Relaxed structures from a DFT study of a Ge dangling bond (backed by two Si and one Ge) near the interface of SiO2 on relaxed Si0.75Ge0.25(001)

They can include metastable forms and reference structures, such as a clean host or a free molecule. Learned potentials proposed many of the starting structures, and made any amorphous part.

A reaction's end (Ge24H5O73Si112, net moment 1 μB), relaxed in r2SCAN:
214
Lattice="10.9898 0 0 0 10.9898 0 0.0872 0.6446 30.3031" pbc="T T T"
H 2.734 8.348 0.034
O 10.639 5.251 0.125
O 10.918 0.384 0.304
O 5.285 9.129 0.429
O 3.507 10.957 0.383
Ge 6.605 1.212 0.54
Ge 1.727 7.322 0.537
Si 4.694 4.715 0.698
Si 6.575 6.269 0.715
Si 0.957 1.544 0.843
Si 9.868 10.203 0.779
Si 9.51 4.368 0.889
Si 5.771 8.234 1.72
Si 2.737 0.403 1.801
Si 5.591 2.913 1.93
Si 2.874 5.703 1.882
Si 0.11 8.502 1.916
Si 8.203 0.212 2.045
Si 10.82 2.973 2.197
Si 8.207 5.665 2.254
Si 4.209 7.104 3.229
Si 1.537 9.827 3.232
Si 4.148 1.615 3.262
Si 1.446 4.341 3.264
Si 9.687 7.154 3.314
Si 6.941 9.671 3.268
Si 9.521 1.553 3.483
Si 6.926 4.16 3.462
Ge 5.501 0.118 4.598
Si 2.857 8.457 4.636
Ge 0.063 0.14 4.662
Si 2.798 2.97 4.654
Ge 5.5 5.649 4.677
Ge 0.051 5.701 4.664
Si 8.334 8.454 4.717
Si 8.268 2.909 4.882
Ge 6.864 1.488 6.132
Ge 1.435 1.583 6.062
Si 4.125 4.297 6.095
Si 9.678 4.32 6.116
Ge 6.942 7.045 6.071
Ge 1.456 7.097 6.059
Si 4.158 9.788 6.07
Si 9.677 9.788 6.11
Si 2.806 0.171 7.441
Si 5.534 8.438 7.432
Si 0.048 2.944 7.459
Si 5.492 2.922 7.464
Si 2.787 5.676 7.455
Si 8.304 5.667 7.472
Si 0.047 8.432 7.471
Si 8.307 11.139 7.479
Si 4.134 1.56 8.82
Si 9.659 1.567 8.804
Si 1.428 4.291 8.807
Si 6.923 4.27 8.797
Si 4.154 7.07 8.785
Si 9.645 7.061 8.817
Si 1.443 9.788 8.81
Si 6.923 9.772 8.803
Si 2.797 2.945 10.176
Si 8.308 2.929 10.169
Ge 11 5.637 10.18
Ge 5.512 5.657 10.155
Si 2.814 8.428 10.179
Si 8.276 8.43 10.17
Ge 0.044 11.16 10.19
Ge 5.534 11.158 10.183
Si 9.628 9.772 11.546
Ge 1.45 1.588 11.609
Ge 6.944 1.582 11.599
Si 4.141 4.289 11.565
Si 9.632 4.263 11.591
Ge 1.429 7.027 11.569
Ge 6.899 7.06 11.575
Si 4.168 9.774 11.577
Si 5.543 3 12.943
Si 8.261 5.643 12.925
Si 10.969 8.387 12.886
Si 8.32 11.142 12.95
Si 2.857 11.166 12.946
Si 11.021 2.953 12.989
Si 2.778 5.611 12.966
Si 5.495 8.411 12.979
Si 1.388 9.766 14.145
Si 4.25 1.588 14.29
Si 9.642 1.575 14.308
Si 6.861 4.396 14.35
Si 4.075 7.031 14.313
Si 9.629 6.978 14.265
Si 6.965 9.734 14.281
Si 1.43 4.266 14.393
Si 8.267 2.996 15.607
Si 2.645 8.394 15.585
Ge 0.069 11.131 15.607
Si 2.818 2.841 15.708
Si 8.319 8.365 15.651
Ge 5.689 11.173 15.656
Ge 11.022 5.697 15.762
Ge 5.451 5.789 15.798
Ge 3.741 10.16 16.698
Si 2.001 0.853 16.784
Si 10.118 9.327 16.824
Si 0.852 7.64 16.933
Si 7.115 1.577 17.022
Ge 9.726 4.116 17.139
Si 4.179 4.21 17.091
Si 6.855 7.25 17.147
H 10.735 3.058 17.598
O 8.377 0.967 17.915
O 7.498 6.117 18.116
O 3.245 5.055 18.196
O 6.272 8.392 18.191
Si 5.425 2.569 18.289
O 1.774 0.793 18.43
O 9.774 9.774 18.395
O 1.056 7.438 18.573
O 4.33 1.394 18.653
Si 8.681 5.354 18.9
Si 8.854 10.936 19.074
H 0.641 9.78 19.332
Si 2.893 1.443 19.411
O 0.833 4.982 19.355
O 2.365 2.942 19.492
Si 2.372 4.512 19.453
O 9.712 6.485 19.466
O 5.953 3.084 19.734
Si 0.322 6.482 19.651
Si 6.436 9.072 19.658
O 7.484 10.3 19.654
O 1.296 9.787 20.038
O 9.745 0.69 20.217
O 8.015 4.628 20.19
O 4.994 9.611 20.202
H 1.216 8.931 20.468
Si 6.561 4.176 20.74
O 5.522 5.412 20.815
O 7.001 8.004 20.756
O 3.11 0.947 20.915
O 2.934 4.998 20.875
O 3.805 7.422 20.926
O 0.735 6.907 21.157
Si 4.119 5.921 21.422
Si 4.217 8.895 21.45
Si 10.285 11.302 21.711
O 9.994 9.72 21.863
O 2.922 9.637 22.041
O 0.839 0.563 22.125
O 6.737 3.471 22.169
Si 2.417 11.184 22.157
Si 6.78 8.033 22.368
O 5.323 8.699 22.64
Si 0.457 6.623 22.733
O 9.378 1.112 22.788
O 6.897 6.529 22.925
O 4.092 5.842 23.032
O 10.948 5.133 23.119
O 10.157 7.485 23.13
O 7.88 8.909 23.144
Si 9.486 8.928 23.164
O 2.994 0.658 23.593
O 1.786 6.971 23.591
Si 6.341 3.122 23.691
O 4.968 2.305 23.791
Si 9.036 1.826 24.195
Si 3.128 6.324 24.243
O 7.473 2.161 24.29
O 9.892 3.168 24.325
Si 10.053 4.751 24.425
Si 7.077 5.896 24.406
O 6.238 4.516 24.514
O 9.965 9.568 24.531
O 8.634 5.517 24.553
Si 3.924 1.428 24.652
O 2.784 5.044 25.149
O 3.907 7.411 25.149
O 9.355 0.912 25.479
O 2.992 2.453 25.479
O 6.52 6.985 25.481
O 4.663 11.457 25.743
O 10.854 5.126 25.773
Si 10.086 10.514 25.795
O 0.678 10.734 26.031
Si 3.151 3.881 26.195
Si 5.15 7.539 26.189
O 5.237 9.079 26.682
O 4.613 4.066 26.855
Si 4.501 10.483 27.04
O 9.423 9.818 27.101
O 2.919 10.258 27.299
Si 10.585 5.114 27.358
Si 1.451 10.881 27.44
O 2.171 3.924 27.455
O 4.899 6.609 27.491
O 9.089 5.642 27.7
O 1.414 1.44 27.844
O 10.728 3.603 27.974
Si 5.155 5.084 27.984
O 0.666 6.152 28.014
O 6.719 4.705 28.115
Si 1.202 2.963 28.29
O 5.072 11.102 28.444
O 0.631 10.016 28.536
Si 10.063 9.533 28.555
Si 7.961 5.431 28.834
O 10.09 7.986 28.973
O 4.443 4.93 29.433
Si 0.315 6.973 29.372
O 7.389 6.813 29.506
H 7.406 2.389 29.612
O 9.242 10.336 29.69
O 1.562 3.053 29.856
O 8.571 4.48 30.014
Si 5.068 11.229 30.082

A reaction's end (Ge24H5O73Si112, net moment 1 μB), relaxed in r2SCAN:
214
Lattice="10.9898 0 0 0 10.9898 0 0.0872 0.6446 30.3031" pbc="T T T"
H 2.735 8.359 0.055
O 10.651 5.247 0.169
O 10.896 0.415 0.286
O 5.257 9.13 0.45
O 3.489 10.965 0.37
Ge 6.582 1.22 0.543
Ge 1.727 7.337 0.563
Si 4.678 4.707 0.685
Si 6.555 6.267 0.704
Si 0.94 1.573 0.822
Si 9.858 10.224 0.766
Si 9.5 4.37 0.906
Si 5.752 8.227 1.729
Si 2.71 0.42 1.781
Si 5.567 2.919 1.935
Si 2.862 5.7 1.882
Si 0.089 8.521 1.913
Si 8.183 0.216 2.036
Si 10.802 2.972 2.207
Si 8.181 5.672 2.251
Si 4.185 7.105 3.232
Si 1.508 9.85 3.225
Si 4.11 1.627 3.255
Si 1.417 4.353 3.263
Si 9.653 7.173 3.304
Si 6.913 9.681 3.263
Si 9.489 1.558 3.481
Si 6.895 4.174 3.463
Ge 5.46 0.128 4.585
Si 2.819 8.47 4.622
Ge 0.026 0.15 4.661
Si 2.76 2.981 4.652
Ge 5.467 5.658 4.681
Ge 11.002 5.717 4.653
Si 8.298 8.466 4.714
Si 8.232 2.917 4.876
Ge 1.408 7.12 6.048
Ge 6.811 1.505 6.119
Ge 1.385 1.604 6.057
Si 4.08 4.314 6.09
Si 9.632 4.34 6.105
Ge 6.898 7.065 6.069
Si 4.109 9.805 6.058
Si 9.631 9.807 6.105
Si 2.751 0.188 7.43
Si 2.733 5.696 7.441
Si 5.478 8.456 7.422
Si 8.246 0.165 7.465
Si 5.441 2.94 7.456
Si 10.982 2.966 7.45
Si 8.254 5.683 7.466
Si 10.983 8.449 7.463
Si 4.074 1.581 8.805
Si 9.58 1.598 8.783
Si 1.369 4.319 8.794
Si 6.863 4.296 8.789
Si 4.092 7.092 8.773
Si 9.588 7.083 8.809
Si 1.378 9.814 8.8
Si 6.859 9.791 8.793
Ge 5.443 5.68 10.145
Si 2.735 2.969 10.155
Si 8.238 2.959 10.166
Ge 10.942 5.663 10.171
Si 2.745 8.45 10.163
Si 8.199 8.438 10.158
Ge 5.47 11.182 10.168
Ge 10.939 11.183 10.158
Si 9.53 9.8 11.521
Ge 1.341 1.631 11.555
Ge 6.859 1.616 11.591
Si 4.07 4.316 11.553
Si 9.562 4.304 11.581
Ge 1.362 7.059 11.565
Ge 6.825 7.074 11.581
Si 4.099 9.799 11.552
Si 5.458 3.033 12.945
Si 8.186 5.657 12.941
Si 10.867 8.416 12.853
Si 2.731 11.188 12.858
Si 8.225 11.171 12.934
Si 10.953 3.002 12.97
Si 2.716 5.64 12.96
Si 5.417 8.444 12.972
Si 1.276 9.806 14.082
Si 4.049 1.648 14.2
Si 9.565 1.612 14.257
Si 9.531 7.041 14.266
Si 4.018 7.051 14.315
Si 6.855 9.792 14.289
Si 1.339 4.335 14.394
Si 6.796 4.4 14.383
Si 2.492 8.391 15.497
Ge 5.374 11.179 15.534
Ge 10.977 11.188 15.549
Si 8.197 2.95 15.615
Si 2.715 2.9 15.703
Si 8.245 8.452 15.664
Ge 5.427 5.85 15.829
Ge 10.92 5.759 15.759
Ge 3.483 10.165 16.665
Si 1.847 0.945 16.799
Si 10.053 9.429 16.82
Si 0.743 7.704 16.936
H 7.366 11.009 16.856
Si 4.225 4.162 17.04
Ge 9.695 4.11 17.093
Si 7.345 1.479 17.213
Si 6.865 7.32 17.215
H 10.774 3.106 17.505
O 7.52 6.131 18.105
Si 5.444 2.452 18.213
O 3.366 4.987 18.212
O 8.591 1.454 18.334
O 6.415 8.474 18.305
O 9.768 9.979 18.343
O 3.55 9.623 18.383
O 1.677 0.84 18.454
H 3.026 8.82 18.488
O 4.27 1.365 18.588
O 1.052 7.563 18.581
Si 8.705 5.343 18.87
Si 9.005 11.133 19.187
O 0.924 5.055 19.254
Si 2.865 1.431 19.4
Si 2.429 4.516 19.447
O 9.752 6.465 19.427
O 2.389 2.947 19.568
O 5.946 3.052 19.644
Si 0.362 6.525 19.633
O 7.63 10.447 19.712
Si 6.626 9.186 19.756
O 8.043 4.576 20.137
O 9.975 0.712 20.349
O 5.236 9.737 20.388
Si 6.592 4.1 20.676
O 5.584 5.354 20.804
O 4.008 7.438 20.802
O 7.193 8.1 20.844
O 3.099 0.89 20.888
O 2.967 5.062 20.856
O 0.733 6.853 21.165
Si 4.2 5.939 21.373
Si 4.36 8.88 21.447
Si 10.373 11.241 21.834
O 2.984 9.553 21.932
O 9.966 9.682 21.91
O 6.77 3.365 22.094
Si 2.53 11.091 22.168
O 0.945 11.34 22.186
Si 6.865 8.027 22.436
Si 0.46 6.568 22.732
O 5.375 8.617 22.706
O 9.533 1.106 22.907
O 6.996 6.496 22.911
O 4.142 5.909 22.984
O 10.942 5.078 23.13
O 10.166 7.429 23.164
Si 9.523 8.883 23.231
O 7.916 8.88 23.31
O 3.134 0.534 23.593
Si 6.394 3.077 23.634
O 1.792 6.912 23.589
O 5.056 2.212 23.771
Si 3.158 6.296 24.211
Si 9.114 1.82 24.289
O 7.564 2.2 24.281
O 6.218 4.481 24.423
Si 7.092 5.842 24.388
O 10.006 3.13 24.502
Si 10.089 4.728 24.472
O 8.631 5.415 24.593
O 10.093 9.545 24.552
Si 4.018 1.357 24.655
O 2.865 4.969 25.073
O 3.896 7.377 25.161
O 3.062 2.388 25.448
O 6.509 6.919 25.464
O 9.321 0.849 25.554
O 10.892 5.216 25.784
Si 10.123 10.481 25.829
O 4.742 11.41 25.768
O 0.7 10.773 26.072
Si 3.201 3.827 26.152
Si 5.151 7.491 26.185
O 5.25 9.025 26.699
O 4.649 4.015 26.846
O 9.466 9.738 27.108
Si 4.534 10.439 27.058
O 2.945 10.243 27.305
O 2.196 3.898 27.394
Si 10.611 5.133 27.365
O 4.898 6.563 27.487
Si 1.485 10.879 27.475
O 9.112 5.651 27.714
O 1.471 1.433 27.898
O 10.753 3.603 27.932
Si 5.17 5.042 27.978
O 6.74 4.689 28.112
O 0.695 6.14 28.063
Si 1.227 2.971 28.272
O 5.096 11.069 28.459
Si 10.088 9.51 28.576
O 0.655 10.005 28.56
Si 7.971 5.43 28.834
O 10.104 7.973 29.023
O 4.451 4.888 29.425
Si 0.331 6.962 29.414
O 7.381 6.808 29.501
H 7.374 2.404 29.613
O 9.247 10.341 29.675
O 1.547 3.103 29.846
O 8.581 4.482 30.017
Si 5.058 11.226 30.092

A reaction's end (Ge24H5O73Si112, net moment 1 μB), relaxed in HSE06:
214
Lattice="10.9898 0 0 0 10.9898 0 0.0872 0.6446 30.3031" pbc="T T T"
H 2.735 8.352 0.05
O 10.617 5.29 0.157
O 10.922 0.371 0.326
O 5.302 9.125 0.434
O 3.526 10.946 0.402
Ge 6.612 1.212 0.544
Ge 1.728 7.327 0.556
Si 4.7 4.728 0.72
Si 6.583 6.272 0.748
Si 0.966 1.535 0.827
Si 9.871 10.196 0.795
Si 9.508 4.379 0.91
Si 5.778 8.239 1.732
Si 2.743 0.406 1.804
Si 5.596 2.914 1.935
Si 2.88 5.71 1.899
Si 0.113 8.503 1.935
Si 8.209 0.215 2.052
Si 10.84 2.975 2.184
Si 8.211 5.665 2.283
Si 4.214 7.115 3.236
Si 1.544 9.833 3.237
Si 4.151 1.621 3.265
Si 1.455 4.34 3.269
Si 9.691 7.157 3.329
Si 6.95 9.674 3.275
Si 9.534 1.562 3.477
Si 6.926 4.156 3.472
Ge 5.508 0.122 4.596
Si 2.864 8.466 4.639
Ge 0.07 0.147 4.661
Si 2.806 2.975 4.658
Ge 0.058 5.7 4.667
Ge 5.504 5.654 4.678
Si 8.341 8.459 4.725
Si 8.28 2.91 4.881
Ge 6.874 1.489 6.128
Ge 1.443 1.587 6.064
Si 4.132 4.302 6.096
Si 9.686 4.321 6.117
Ge 6.949 7.047 6.073
Ge 1.465 7.101 6.058
Si 4.166 9.794 6.071
Si 9.687 9.794 6.11
Si 2.817 0.175 7.44
Si 5.542 8.443 7.429
Si 0.055 2.949 7.458
Si 5.503 2.928 7.458
Si 2.796 5.68 7.454
Si 8.314 5.669 7.47
Si 0.056 8.436 7.467
Si 8.318 11.142 7.476
Si 4.146 1.566 8.812
Si 9.668 1.571 8.799
Si 1.438 4.294 8.802
Si 6.935 4.271 8.79
Si 4.162 7.075 8.778
Si 9.655 7.066 8.81
Si 1.456 9.789 8.804
Si 6.934 9.775 8.796
Ge 5.522 5.661 10.142
Si 2.809 2.949 10.166
Si 8.318 2.932 10.161
Ge 11.011 5.643 10.172
Si 2.825 8.431 10.172
Si 8.286 8.434 10.159
Ge 0.057 11.164 10.179
Ge 5.547 11.163 10.173
Si 9.64 9.774 11.53
Ge 1.466 1.588 11.598
Ge 6.956 1.586 11.594
Si 4.153 4.294 11.553
Si 9.644 4.265 11.578
Ge 1.442 7.03 11.564
Ge 6.909 7.063 11.563
Si 4.181 9.779 11.564
Si 5.55 3.006 12.931
Si 8.273 5.644 12.908
Si 10.981 8.397 12.873
Si 8.339 11.142 12.934
Si 2.874 11.166 12.935
Si 0.046 2.955 12.971
Si 2.793 5.61 12.955
Si 5.505 8.417 12.963
Si 1.405 9.769 14.131
Si 9.639 6.983 14.241
Si 4.261 1.589 14.278
Si 9.662 1.576 14.289
Si 6.873 4.398 14.331
Si 4.082 7.042 14.293
Si 6.984 9.734 14.258
Si 1.445 4.26 14.377
Si 8.284 2.994 15.579
Si 2.651 8.398 15.569
Si 8.339 8.369 15.627
Ge 0.097 11.14 15.591
Ge 5.709 11.178 15.625
Si 2.831 2.835 15.701
Ge 11.022 5.687 15.729
Ge 5.468 5.803 15.769
Ge 3.772 10.15 16.689
Si 2.031 0.843 16.791
Si 10.139 9.336 16.796
Si 0.839 7.63 16.893
Si 7.135 1.578 16.994
Ge 9.747 4.101 17.114
Si 4.191 4.226 17.056
Si 6.885 7.246 17.124
H 10.764 3.045 17.564
O 8.381 0.971 17.903
O 7.525 6.087 18.061
Si 5.447 2.594 18.239
O 3.257 5.064 18.164
O 6.33 8.379 18.184
O 9.81 9.791 18.354
O 1.807 0.779 18.462
O 4.348 1.42 18.59
O 1.016 7.424 18.551
Si 8.689 5.33 18.872
Si 8.896 10.937 19.042
H 1.953 10.029 19.075
H 2.167 8.52 19.163
O 0.849 4.985 19.325
O 2.624 9.364 19.264
Si 2.949 1.482 19.395
Si 2.389 4.531 19.424
O 2.385 2.96 19.463
O 9.705 6.458 19.46
O 7.564 10.27 19.648
O 5.942 3.1 19.695
Si 0.307 6.468 19.654
Si 6.514 9.053 19.651
O 9.769 0.706 20.189
O 8.015 4.603 20.153
O 5.112 9.639 20.206
Si 6.567 4.16 20.717
O 7.049 7.97 20.744
O 2.956 5.01 20.841
O 5.539 5.397 20.838
O 3.195 0.98 20.892
O 3.846 7.421 20.859
O 0.731 6.865 21.151
Si 4.132 5.934 21.404
Si 4.237 8.907 21.364
Si 10.315 11.322 21.674
O 0.913 0.481 21.909
O 9.988 9.759 21.867
O 2.971 9.664 22.003
O 6.757 3.425 22.126
Si 2.491 11.202 22.123
Si 6.778 8.023 22.346
O 5.315 8.67 22.587
Si 0.451 6.64 22.727
O 9.533 1.189 22.79
O 6.904 6.531 22.929
O 4.067 5.876 23.012
O 10.94 5.16 23.146
O 10.153 7.511 23.098
O 7.866 8.92 23.113
Si 9.469 8.944 23.147
O 2.975 0.702 23.578
O 1.772 6.998 23.591
Si 6.384 3.086 23.653
O 5.029 2.244 23.766
Si 9.107 1.853 24.198
O 7.536 2.143 24.236
Si 3.115 6.352 24.233
O 9.921 3.207 24.391
Si 7.071 5.884 24.398
O 6.265 4.481 24.468
Si 10.056 4.793 24.457
O 9.911 9.559 24.537
Si 3.947 1.433 24.637
O 8.63 5.536 24.571
O 2.786 5.069 25.14
O 3.896 7.425 25.152
O 3.05 2.495 25.442
O 9.409 0.923 25.472
O 6.491 6.952 25.478
O 4.645 11.451 25.74
O 10.848 5.191 25.798
Si 10.086 10.501 25.793
O 0.686 10.663 26.012
Si 3.165 3.91 26.183
Si 5.141 7.544 26.187
O 5.243 9.086 26.668
O 4.611 4.117 26.866
Si 4.501 10.48 27.041
O 9.416 9.844 27.112
O 2.922 10.253 27.305
O 2.167 3.91 27.426
Si 10.585 5.127 27.38
Si 1.449 10.864 27.418
O 4.897 6.643 27.508
O 9.092 5.647 27.735
O 1.389 1.434 27.768
O 10.727 3.603 27.956
Si 5.153 5.121 28.005
O 6.713 4.731 28.141
O 0.674 6.138 28.057
Si 1.196 2.946 28.252
O 5.072 11.094 28.447
O 0.631 10.031 28.536
Si 10.066 9.546 28.558
Si 7.961 5.441 28.863
O 10.104 7.997 28.956
Si 0.311 6.984 29.391
O 4.445 4.967 29.452
O 7.396 6.819 29.543
H 7.414 2.394 29.616
O 9.25 10.331 29.706
O 1.562 3.007 29.816
O 8.57 4.486 30.039
Si 5.078 11.221 30.086

A reaction's end (Ge24H5O73Si112, net moment 1 μB), relaxed in HSE06:
214
Lattice="10.9898 0 0 0 10.9898 0 0.0872 0.6446 30.3031" pbc="T T T"
H 2.737 8.36 0.04
O 10.638 5.275 0.172
O 10.919 0.381 0.315
O 5.305 9.131 0.411
O 3.528 10.952 0.387
Ge 6.608 1.221 0.526
Ge 1.731 7.337 0.552
Si 4.697 4.723 0.71
Si 6.575 6.273 0.73
Si 0.966 1.542 0.824
Si 9.87 10.203 0.782
Si 9.508 4.38 0.914
Si 5.774 8.248 1.714
Si 2.746 0.413 1.789
Si 5.598 2.921 1.93
Si 2.88 5.718 1.889
Si 0.114 8.515 1.926
Si 8.205 0.226 2.035
Si 10.839 2.979 2.185
Si 8.207 5.681 2.268
Si 4.21 7.132 3.222
Si 1.542 9.85 3.227
Si 4.146 1.635 3.255
Si 1.449 4.358 3.26
Si 9.686 7.175 3.317
Si 6.942 9.69 3.259
Si 9.524 1.572 3.468
Si 6.924 4.173 3.462
Ge 5.503 0.141 4.587
Ge 0.065 0.165 4.649
Si 2.803 2.997 4.645
Si 2.862 8.487 4.63
Ge 0.053 5.722 4.657
Ge 5.502 5.676 4.663
Si 8.336 8.482 4.71
Si 8.277 2.931 4.872
Ge 1.431 1.617 6.045
Ge 1.456 7.129 6.048
Ge 6.865 1.517 6.12
Si 4.125 4.332 6.081
Si 9.679 4.347 6.109
Ge 6.941 7.075 6.058
Si 4.157 9.821 6.065
Si 9.677 9.821 6.097
Si 2.802 0.214 7.425
Si 0.051 2.978 7.447
Si 5.494 2.964 7.444
Si 2.791 5.713 7.441
Si 5.538 8.471 7.418
Si 8.312 0.182 7.466
Si 8.305 5.701 7.457
Si 0.046 8.47 7.456
Si 4.126 1.613 8.795
Si 9.66 1.605 8.787
Si 1.43 4.331 8.788
Si 6.922 4.312 8.779
Si 4.155 7.111 8.768
Si 9.641 7.104 8.796
Si 1.438 9.835 8.792
Si 6.926 9.808 8.787
Ge 5.525 0.215 10.141
Si 8.309 2.972 10.14
Ge 5.514 5.704 10.141
Ge 11.001 5.683 10.148
Si 2.817 8.484 10.149
Si 2.804 3.002 10.163
Si 8.278 8.47 10.158
Ge 0.041 11.202 10.184
Ge 1.432 7.086 11.523
Si 4.168 9.831 11.548
Si 9.621 9.815 11.543
Ge 1.45 1.642 11.589
Ge 6.927 1.627 11.551
Si 9.629 4.315 11.553
Si 4.141 4.354 11.563
Ge 6.894 7.111 11.568
Si 5.551 3.045 12.914
Si 11.022 3.019 12.95
Si 2.779 5.71 12.942
Si 8.267 5.687 12.899
Si 10.984 8.42 12.869
Si 2.877 11.224 12.929
Si 8.271 11.182 12.914
Si 5.493 8.489 12.96
Si 1.348 9.871 14.081
Si 9.595 1.638 14.209
Si 9.63 7.025 14.24
Si 4.266 1.651 14.273
Si 1.417 4.373 14.332
Si 6.871 4.432 14.317
Si 4.078 7.136 14.299
Si 6.927 9.803 14.301
Ge 10.966 11.183 15.5
Si 2.83 2.98 15.605
Si 8.283 3.035 15.554
Si 8.333 8.422 15.613
Ge 11.019 5.765 15.746
Ge 5.475 5.85 15.739
Ge 5.645 11.233 15.722
Si 2.968 8.159 16.136
Si 1.806 1.107 16.626
Ge 3.52 10.391 16.689
Si 10.129 9.381 16.801
Si 7.142 1.653 16.998
Si 4.189 4.297 17.045
Si 0.833 7.686 16.987
Ge 9.768 4.12 17.079
Si 6.918 7.257 17.108
H 3.739 7.469 17.234
H 10.789 3.057 17.498
O 8.346 1.019 17.941
O 7.59 6.123 18.048
O 1.563 1.077 18.245
Si 5.44 2.671 18.192
O 3.273 5.022 18.219
O 6.355 8.38 18.185
O 9.745 9.823 18.342
O 4.341 1.49 18.372
O 0.996 7.452 18.619
O 3.242 10.362 18.562
Si 8.718 5.306 18.863
H 3.998 9.994 19.055
Si 8.858 10.966 19.06
Si 2.93 1.247 19.18
O 0.908 4.914 19.329
O 2.546 2.826 19.518
Si 2.431 4.38 19.462
O 9.755 6.368 19.514
O 5.885 3.072 19.698
Si 0.371 6.402 19.672
Si 6.544 9.013 19.662
O 7.522 10.285 19.672
O 7.996 4.547 20.097
O 9.736 0.705 20.214
O 5.077 9.512 20.198
O 3.202 0.808 20.727
Si 6.563 4.115 20.702
O 7.079 7.954 20.767
O 2.971 4.912 20.885
O 5.56 5.368 20.86
O 3.852 7.345 20.894
O 0.787 6.773 21.18
Si 4.134 5.849 21.424
Si 4.256 8.8 21.435
Si 10.334 11.305 21.673
O 2.944 9.577 21.919
O 10.005 9.742 21.872
O 0.936 11.445 21.87
Si 2.515 11.149 22.015
O 6.787 3.383 22.11
Si 6.822 7.989 22.373
O 5.354 8.641 22.625
Si 0.464 6.574 22.739
O 9.587 1.175 22.811
O 6.939 6.497 22.942
O 4.089 5.833 23.035
O 10.166 7.465 23.073
O 7.901 8.895 23.134
Si 9.509 8.907 23.146
O 10.936 5.104 23.169
O 3.042 0.648 23.465
Si 6.406 3.048 23.635
O 1.773 6.937 23.623
O 5.053 2.207 23.75
Si 9.126 1.815 24.216
O 7.555 2.104 24.223
Si 3.124 6.297 24.247
Si 7.084 5.842 24.412
O 9.931 3.166 24.468
O 6.28 4.439 24.458
Si 10.065 4.753 24.489
O 9.969 9.499 24.54
Si 3.959 1.372 24.581
O 8.64 5.498 24.604
O 2.814 5.006 25.144
O 3.893 7.387 25.158
O 3.059 2.422 25.408
O 9.39 0.857 25.475
O 6.489 6.911 25.483
O 4.635 11.376 25.69
O 10.869 5.183 25.814
Si 10.101 10.452 25.794
O 0.695 10.65 26.021
Si 3.182 3.831 26.169
Si 5.137 7.5 26.193
O 5.239 9.04 26.684
O 4.622 4.037 26.873
Si 4.501 10.447 27.024
O 9.429 9.787 27.108
O 2.925 10.23 27.311
O 2.172 3.852 27.401
Si 10.595 5.114 27.392
Si 1.452 10.837 27.431
O 4.883 6.582 27.498
O 9.099 5.636 27.738
O 1.379 1.401 27.801
O 10.731 3.59 27.965
Si 5.153 5.064 27.999
O 6.721 4.704 28.137
O 0.685 6.123 28.072
Si 1.196 2.923 28.256
O 5.074 11.09 28.419
O 0.636 9.992 28.541
Si 10.068 9.517 28.563
Si 7.96 5.431 28.858
O 10.096 7.974 28.983
Si 0.319 6.972 29.403
O 4.449 4.926 29.45
O 7.385 6.81 29.525
H 7.412 2.406 29.602
O 9.254 10.327 29.694
O 1.569 3.013 29.817
O 8.572 4.489 30.042
Si 5.077 11.226 30.06
